## hafnon (hafnium orthosilicate), P_Si-Al_Si pair, in its lowest form at each charge
HSE06 results
remark: the supercell may bias an open shell's anisotropy; not checked against measurements
ε(+1/0) − E_VBM at ΔV/V = -1.5% (hydrostatic): 0.407 eV
ε(+1/0) − E_VBM at ΔV/V = +1.5% (hydrostatic): 0.434 eV
Fermi level above EV at which the stable charge state changes between +1 and 0, with -2% biaxial strain in the (001) plane: 0.382 eV
Fermi level above EV at which the stable charge state changes between +1 and 0, with +2% biaxial strain in the (001) plane: 0.444 eV
Fermi level above EV at which the stable charge state changes between +1 and 0, for the lowest-energy defect orientation at -1% strain under uniaxial stress along [100]: 0.446 eV
Fermi level above EV at which the stable charge state changes between +1 and 0, for the lowest-energy defect orientation at +1% strain under uniaxial stress along [100]: 0.463 eV

## sinoite (disilicon dinitride oxide), N_O-F_O pair, in its lowest form at each charge
HSE06 results
remark: the supercell may bias an open shell's anisotropy; not checked against measurements
ε(+1/0) − E_VBM at ΔV/V = -1.5% (hydrostatic): 1.454 eV
ε(+1/0) − E_VBM at ΔV/V = +1.5% (hydrostatic): 1.419 eV
Fermi level above EV at which the stable charge state changes between +1 and 0, with -2% biaxial strain in the (001) plane: 1.541 eV
Fermi level above EV at which the stable charge state changes between +1 and 0, with +2% biaxial strain in the (001) plane: 1.375 eV
defect level E(+1/0) − Ev, uniaxially stressed along [100] to -1% strain: 1.497 eV
defect level E(+1/0) − Ev, uniaxially stressed along [100] to +1% strain: 1.370 eV